First-principles data

compound, space group, case, theory, remark, result
alpha-quartz SiO2, -, "complex formed by a sulfur atom occupying an oxygen lattice site and an oxygen vacancy (S_{O}–V_{O}), net spin 1 μB at charge +1 and 0 μB at charge 0, in a metastable form at charge 0", HISS, one charge is never the lowest (negative U); such values missed their lab check, PL band width W(0 K) for electron capture by the +1 state 0.69 eV; emission FWHM at 0 K for hole capture in charge state 0 0.67 eV
H/Si(100)-(2×1) at 1 ML coverage (one H on each dimerized Si), -, "band of the symmetric C-H stretch of CH3 bonded to C (one mode per cell) at the reacting site after the step Si-H* + Si(nPr)Cl3 → Si-Si(nPr)Cl2* + HCl, 1.2 nm² cell", DFT-PBEsol, the product may have lower forms, mean internuclear distance r of the bonds taking part in the stretch 1.104 Å
short-circuited IrO2(101)/GaN(0001)/IrO2(101) capacitor with a wurtzite film and O-terminated electrodes, -, "8 cation planes thick, rutile IrO2 strained to fit the film, single domain", PBEsol with a finer k-mesh on r²SCAN+rVV10 geometries, the same calculation in r2SCAN+rVV10 missed its lab check; the electrode is strained by up to 5.6%; an interface reacted; includes any change in the interface's bonding, electron barrier change ΔΦn upon polarization switching (away from the electrode minus toward it) -0.60 eV
amorphous form of InGaZnO4, -, "Ga atom (neighbours O at 1.84, 1.84 and 1.85 Å; nearest metal Ga at 2.98 Å; 1.76 Å from the defect) with the most spin in its sphere at an O vacancy (charge +1; the missing O was bonded to 2 Ga and 1 Zn; nearest metals Ga at 1.8 Å, Ga at 1.8 Å, Zn at 2.4 Å, Ga at 3.9 Å and In at 3.9 Å)", HSE06 on r²SCAN geometries, not checked against measurements; a learned potential made the glass; this method's Ga and In couplings were 30 to 70% too small in two measured radicals; the isotropic part lacks core polarization; this form is never the stable one in HSE06, isotropic average Tr(A)/3 of the ⁶⁹Ga hyperfine tensor 835 MHz; smallest-magnitude ⁶⁹Ga A-tensor principal value 777 MHz; principal ⁶⁹Ga HFCC (middle in magnitude) 782 MHz; principal ⁶⁹Ga hyperfine coupling constant of largest magnitude 944 MHz
monoclinic HfO2, -, "nitrogen atom occupying an oxygen lattice site (N_{O}), on the O site with 3 Hf neighbours at a mean 2.08 Å, net spin 0 μB at charge +5 and 1 μB at charge +4", DFT-HSE06, it has rearranged away from the named sites; an unsure charge correction; the host itself traps this carrier about as well, (5+/4+) defect level above the top of the valence band 0.54 eV; (5+/4+) defect level below the bottom of the conduction band 5.18 eV
gaseous TaF5(NHMe2), -, name: (dimethylamine)pentafluorotantalum, r²SCAN-D4//ωB97X-D3(BJ), not checked against measurements, vertical IP 11.27 eV; adiabatic ionization energy (AIE) with the cation as a loose complex of fragments 8.95 eV; adiabatic electron affinity 0.19 eV; E(neutral) − E(anion) at the anion's equilibrium geometry 0.92 eV
amorphous Ga2O3, -, "Ga atom (bonded to 4 O; 3.88 Å from the defect) at interstitial H (charge -1; as a hydroxyl; nearest metals Ga at 2.2 Å, Ga at 2.7 Å, Ga at 3.0 Å, Ga at 3.2 Å and Ga at 3.3 Å)", DFT-r2SCAN, "such values missed their lab check; a learned potential made the glass; metals trap two of the electrons, and in HSE06 such forms are almost never as stable as charge +1; includes a lasting rearrangement of the glass", C_Q(⁷¹Ga) 14.3 MHz; ηQ 0.51
gaseous PEt3, -, name: triethylphosphine, ωB97X-D3(BJ), -, zero-point vibrational energy 5.457 eV
the reaction MoO(OH)Cl2* → MoOCl2* + OH* on Mo/N-terminated β-Mo2N(001), -, -, harmonic transition-state theory on rev-vdW-DF2, this method missed its lab check on barriers, "200 °C forward rate constant, log10(k/s⁻¹) 1.5; 300 °C forward rate constant, log10(k/s⁻¹) 3.6; 400 °C forward rate constant, log10(k/s⁻¹) 5.1; lg(k_rev/s⁻¹) at 300 °C, site-normalised, unit coverages 10.3"
hafnium copper silicide (HfCuSi), Pnma, "r2SCAN structure, axes b < a < c", r²SCAN+SOC + Boltzmann transport with a constant mean free path, the same calculation in r2SCAN missed its lab check, "ordinary Hall coefficient R0 at 295 K in a weak field parallel to a (negative for electron-like carriers) 3.16 ×10⁻¹⁰ m³/C; ordinary RH (B ∥ b, B → 0, 295 K) 3.82 ×10⁻¹⁰ m³/C; low-field ordinary Hall coefficient RH at 295 K for B ∥ c 1.44 ×10⁻¹⁰ m³/C; directionally averaged low-field Hall coefficient R0 at T = 295 K 2.80 ×10⁻¹⁰ m³/C"
"solid Ti(C4H9O)(C6H6NO)2(OiPr) (C4H9O has SMILES CC(C)C[O-], C6H6NO has SMILES [O-]Cc1ccccn1)", -, "molecular crystal, space group P21/c, 4 formula units per primitive cell", r²SCAN+rVV10//rev-vdW-DF2, the same calculation in rev-vdW-DF2 missed its lab check on differences between like compounds, "E_sub (no ZPE or thermal corrections) 180.0 kJ mol⁻¹; ΔH_subl at 298 K (est., static energy less 2RT) 175.1 kJ mol⁻¹"
ion-pair process e⁻ + SiCl2(C2H4) → [SiCl2]⁻ + [C2H4]⁺ + e⁻ (gas phase), -, -, CCSD(T)//ωB97X-D3(BJ), not checked against measurements, thermodynamic threshold energy at 0 K 10.23 eV
gaseous SnMeF3, -, name: trifluoro(methyl)tin, ωB97M-V without VV10//ωB97X-D3(BJ), -, permanent dipole moment 4.64 D
clean (111) facet of Pt, -, "reaction butanal → C4H7O* + H* (by C-H scission), 1.07 nm² cell", rev-vdW-DF2//r²SCAN+rVV10, not checked against measurements; its electronic state is in doubt, "ΔE, separated reactants → adsorbed products -1.45 eV"
"W single atom + V_Se(top) + V_Se(bottom), same column, in free-standing 1H-MoSe2 monolayer", -, -, rev-vdW-DF2 on r²SCAN+rVV10 geometries, the same calculation in r2SCAN+rVV10 missed its lab check, "binding energy at the most stable site, relative to the free atom (positive = bound) 6.05 eV; ETS (through-sheet penetration, free atom = 0) -3.78 eV; energy at the most stable site relative to an adatom on the pristine sheet -4.31 eV; energy at the top of the pass-through path measured from the adatom state on the pristine monolayer -2.04 eV"
B2 ScCd, Pm-3m, -, r²SCAN + Boltzmann transport with electron-phonon scattering, this method missed its lab check, "intrinsic (phonon-limited) resistivity ρ at 295 K 18.4 μΩ·cm; electron mean free path at 295 K, ρλ/ρph 6.41 nm"
the gas-phase ligand exchange Nb(CH3)3Cl2 + SiH2Cl2 → Nb(CH3)2Cl3 + SiH2ClCH3, -, -, ωB97X-D3(BJ), -, "singlet TS entropy relative to isolated reactants (T = 298 K, p = 1 bar) -194.4 J/(mol K); zero-point energy of the singlet transition state relative to the separated reactants 8.6 kJ mol⁻¹"
monocation [Fe(C2H4NO2)(H2O)4]⁺ in water solution, -, "octahedral, quintet, ligand bound by 1 amine N and 1 carboxyl O; ligand, in any protonation state: glycinate", B3LYP-D4/C-PCM with no outer waters, -, highest vibrational wavenumber in the harmonic approximation 3834 cm-1
isolated neutral S–Cu diatomic system, -, "lowest electronic state found, head-on collision, by centre-of-mass energy", scalar-relativistic MP2, not checked against measurements, turning-point distance for a collision energy of 1 eV 1.542 Å; turning-point distance for a collision energy of 3 eV 1.475 Å; turning-point distance for a collision energy of 10 eV 1.332 Å; turning-point distance for a collision energy of 30 eV 1.134 Å; turning-point distance for a collision energy of 100 eV 0.886 Å; turning-point distance for a collision energy of 300 eV 0.687 Å
gas-phase reaction TaF3Cl2 → TaF3Cl + Cl, -, -, a collision-limit estimate on r²SCAN-D4//PBE0-D3(BJ), not checked against measurements, "log10(k∞,max/s⁻¹) at 200 °C -28.1; log10(k∞,max/s⁻¹) at 300 °C -20.2; log10(k∞,max/s⁻¹) at 400 °C -14.5"
TaN, P-6m2, "WC-type structure, under a constant hydrostatic pressure of 4 GPa, in shear on (0001) along [1-100], other stresses relaxed, stress and strain counted from the hydrostatic state", DFT-r2SCAN, -, "lowest phonon frequency at 14% shear strain (small-supercell wavevectors, translational modes excluded, negative if imaginary) 3.30 THz"
gas-phase ion-pair formation e⁻ + W(C2Me2)(CO)4 → W(CO)4⁻ + MeC≡CMe⁺ + e⁻, -, C2Me2: 2-butyne, B2GP-PLYP-D3(BJ)//ωB97X-D3(BJ), not checked against measurements, thermodynamic threshold energy at 0 K 9.89 eV
SiCl on Ni(111), -, -, rev-vdW-DF2, -, closest Si(ads)–Ni(surf) contact 2.18 Å; r(Si–Cl) within the adsorbate 2.05 Å
gas-phase dissociative ionization e⁻ + BCl2(OtBu) → BCl(OtBu)⁺ + Cl + 2 e⁻, -, -, PBE0-D3(BJ)//ωB97X-D3(BJ), not checked against measurements, thermodynamic threshold energy at 0 K 11.15 eV
"hydroxylated m-ZrO2(-111), bridging OH coverage 4.5 nm⁻²", -, "reaction O-H* + HfCl4 → O-HfCl3* + HCl at a full inhibitor layer of butylphosphonic acid (bound by BuPO3H2 + OH* → PC4H10O3* + H2O; 4.5 per nm²), 1.33 nm² cell, gas at 10 Pa", transition-state theory on ωB97M-V//r²SCAN+rVV10, "not checked against measurements; from a constrained structure, not a true saddle; the reference layer relaxed to a lower form; with estimated vibrations", log10 of the rate constant from the adsorbed state in s⁻¹ at 250 °C -34.2
amorphous In2O3, -, "In atom (with a share of the trapped electrons; neighbours O at 2.11, 2.20, 2.21 and 2.22 Å; nearest metal In at 3.11 Å; 1.69 Å from the defect) at an O vacancy (charge 0; the missing O was bonded to 3 In; nearest metals In at 1.7 Å, In at 2.0 Å, In at 2.6 Å, In at 3.8 Å and In at 3.8 Å)", LAK on r²SCAN geometries, "such values missed their lab check, which had only other elements; a learned potential made the glass; it may ionize in a larger cell; the sign means little, as η is near 1", C_Q(¹¹⁵In) -142 MHz; ηQ 0.85
the aqueous cleavage of the Si-N bond of SiF3-N(SiH3)2 (a cluster model of silicon nitride) by HCl, -, "3 further explicit waters, etchant at 1 mol/L, its parts already together, associative path", B3LYP-D4/C-PCM, this method missed its lab check; ωB97M-V's Si-N barriers are far below those from measured etch rates, "Gibbs free energy rise ΔG (25 °C, between the two barrier-defining points of ωB97M-V) 52.2 kJ mol⁻¹"
bare Co(0001), -, "surface Co atom (bonded to 9 Co, and to O of the adsorbate; 0.1 Å above the adsorbate-free surface's top heavy atom; one of 3 alike) beside intact adsorbed O2, coverage 1.19 per nm²", r²SCAN ΔSCF on r²SCAN+rVV10 geometries, "at best metastable, as a reacted form is lower; about the mean of a spin-split line", "Co 2p3/2 core-level shift with respect to the substrate line -0.03 eV; Co 2p3/2 XPS shift due to initial-state effects, measured from the substrate's own peak -0.08 eV; core-hole screening contribution to the Co 2p3/2 BE shift relative to the substrate signal 0.05 eV"
zincblende AlN with 6.25% B cation substitution, -, "stress-free, one quasi-random Al45B3N48 cell", HSE06 on r²SCAN+rVV10 geometries, not checked against measurements, "valence band edge relative to the wurtzite VBM, with levels aligned at the anions -0.15 eV; CBM offset from the wurtzite phase with alignment at the anions -1.36 eV"
clean (0001) facet of Ru, -, "tetrakis(dimethylamido)hafnium adsorbed on a full inhibitor layer of benzenethiol (bound by PhSH → C6H5* + S* + ½ H2; 1.9 per nm²), 1.57 nm² cell, gas at 10 Pa", transition-state theory on optB88-vdW//r²SCAN+rVV10, not checked against measurements; with estimated vibrations, "log₁₀ of the equilibrium fractional surface coverage of the undissociated molecule at 250 °C, reactions excluded -6.2"
CH2CH(CH2)O(a) → CH2CHCH2(a) + O(a) on the Mo(110) facet, -, -, RPBE//rev-vdW-DF2, -, activation energy (Ea) relative to the adsorbed reactant state 0.09 eV
gas-phase dissociation HfCl3(NSi2H6)⁺ → HfCl3 + NSi2H6⁺ (rearranged), -, -, ωB97M-V//ωB97X-D3(BJ), not checked against measurements, dissociation energy D_0 1.23 eV